1. titanium trisulfide (P2₁/m, no. 11), cobalt dopant on a sulfur site (site 3 of 3), 1 in 24: rVV10 net spin moment of the cell 1 μB, largest spin moment on one atom 1.445 μB
2. ordered In₀.₆₂₅Al₀.₃₇₅As (Cm, no. 8), neutral indium vacancy defect (site 2 of 5), 32-atom cell: r2SCAN net spin moment of the cell 1.09 μB, largest spin moment on one atom 0.381 μB